Rh(C2H4)2(C5H7O2) on NH-precovered Rh(211) (7.9 NH per nm²), 1.78 nm² cell, acac: acetylacetonate by rev-vdW-DF2 (remark: this method missed its lab check on clean surfaces; it binds differently on the clean surface) → E_ads − E_ads(clean surface), positive if weaker 1.52 eV
amorphous Ga-Zn-O with Ga:Zn = 5:1, O atom (neighbours Ga at 1.84 Å (which has 4 O), Ga at 1.84 Å (4 O), Zn at 2.06 Å (4 O); 2.35 Å from the defect) at an O vacancy (charge +2; the missing O was bonded to 3 Ga and 1 Zn; nearest metals Zn at 2.3 Å, Ga at 2.4 Å, Ga at 2.5 Å, Ga at 2.6 Å and Ga at 3.2 Å) by DFT-r2SCAN (remark: not checked against measurements; a learned potential made the glass; includes a lasting rearrangement of the glass; without the cell's charged background, about 0.2 eV higher per unit of positive charge; with the core hole its sign may differ) → O 1s XPS binding energy shift (initial-state approximation) referenced to the mean of all O sites in the defect-free film 0.32 eV, change in the atom's initial-state O 1s binding energy on introducing the defect 0.43 eV
low-density amorphous InGaZnO4 (4.75 g/cm³), O atom (neighbours Ga at 1.84 Å (which has 4 O), In at 2.12 Å (5 O), In at 2.12 Å (5 O)), defect-free, melt-quenched sample 5, broadened by 1 eV, energy scale aligned to the experimental peak of ZnO by LAK with a full core hole on r2SCAN geometries (remark: such values missed their lab check; a learned potential made the glass) → O K-edge onset energy (σ = 0.25 Mb) 532.03 eV, spectral centroid Ec of the oxygen K-edge absorption in the range 528 to 548 eV 538.19 eV, energy position E_max of the only O K-edge XAS maximum 535.9 eV
one-third dissociated H2S monolayer on zinc-blende ZnS(110) (one molecule per surface Zn, fragments SH and H), band of the antisymmetric C-H stretch of CH3 bonded to Si (6 modes per cell) at the reacting site after the step S-H* + SiMe3(NMe2) → S-SiMe3* + HNMe2, lateral cell size 1.2 nm² by rev-vdW-DF2 (remark: the product may have lower forms) → ⟨d⟩ of the stretching bonds 1.102 Å
amorphous Ga-Zn-O with Ga:Zn = 2:1, O atom (bonded to 2 Ga and 1 Zn; 2.72 Å from the defect) at an O vacancy holding one H (charge +1; as H on metal; the missing O was bonded to 2 Ga and 1 Zn; nearest metals Ga at 1.7 Å, Zn at 3.0 Å, Ga at 3.0 Å, Ga at 3.2 Å and Ga at 3.5 Å) by DFT-r2SCAN (remark: not checked against measurements; a learned potential made the glass; includes a lasting rearrangement of the glass; without the cell's charged background, about 0.2 eV higher per unit of positive charge; with the core hole its sign may differ) → O 1s XPS binding energy shift (initial-state approximation) referenced to the mean of all O sites in the defect-free film -0.37 eV, change in the atom's initial-state O 1s binding energy on introducing the defect -0.20 eV
the reaction CH3CHCH2* → CH3CHCH* + H* on Sc/Si-terminated ScSi(010) (axes c < a < b) by rev-vdW-DF2 (remark: not checked against measurements) → ΔrE for separately adsorbed species -0.01 eV
AlH(CH3) adsorbed on Al-terminated RuAl(100) precovered with 1.9 tmm per nm², 1.07 nm² cell, tmm: trimethylenemethane by RPBE//rev-vdW-DF2 (remark: the same calculation in rev-vdW-DF2 missed its lab check on clean surfaces) → formation energy from bulk Al and gaseous CH4 0.76 eV, E_ads − E_ads(clean surface), positive if weaker 0.22 eV
gaseous YCl2(NHtBu), name: (tert-butylamido)dichloroyttrium by binary-encounter-Bethe (BEB) theory on Hartree-Fock orbitals with an ωB97M-V threshold (remark: not checked against measurements) → Maxwellian-averaged ionization rate coefficient at an electron temperature of 2 eV 4.9e-16 m³/s, Maxwellian-averaged ionization rate coefficient at an electron temperature of 3 eV 4.2e-15 m³/s, Maxwellian-averaged ionization rate coefficient at an electron temperature of 5 eV 2.9e-14 m³/s, Maxwellian-averaged ionization rate coefficient at an electron temperature of 10 eV 1.5e-13 m³/s
monoclinic ZrO2, Ta_Zr-O_i, charge -1, atom: Ta with 8 O at 1.97 to 2.44 Å, part of the defect by HSE06 ΔSCF on r2SCAN geometries (remark: such values missed their lab check, which had only other elements; the frozen core may make Ta's shifts 10 to 20% too large) → Ta 4f core-level shift with respect to Ta_Zr in the +1 charge state -0.68 eV
otherwise clean InN(10-10), reaction In(CH3)3(g) + NH2* → NH(In(CH3)2)* + CH4(g) (exchange with a surface group; the two bonds swap partners) at a surface In atom, a neighbouring N bears H, 1.61 nm² cell by transition-state theory on HSE06-D3(BJ)//r2SCAN+rVV10 (remark: not checked against measurements; other bonds change too; the surface rearranged as it relaxed) → lg(r/s⁻¹) per free surface site, gas → TS, 1 Torr, 550 °C 4.1, lg(r/s⁻¹) per free surface site, gas → TS, 1 Torr, 700 °C 3.5
S adsorbed on clean Mo(211), coverage 1.0 nm⁻², removal of one surface atom as Mo(g), lateral cell area of 0.97 nm² by RPBE//r2SCAN+rVV10 (remark: not checked against measurements; an upper bound; its electronic state is in doubt; r2SCAN+rVV10's magnetism here may be an artefact) → minimum removal energy over the sites sampled, any ligands coming from the surface 6.34 eV
ZrC (space group Fm-3m, #225), vacancy-mediated Bi diffusion, Zr-site substitutional–vacancy pair, vacancy also on the Zr site by optB86b-vdW on r2SCAN geometries (remark: the same calculation in r2SCAN missed its lab check; an upper bound; a lower path may be missing) → activation energy for diffusion with a frozen-in vacancy concentration 2.72 eV